Computed values

At the HSEsol level, AuPdSb₄ in P4/mmm, tetragonal shows a calculated band gap of 0.0 eV.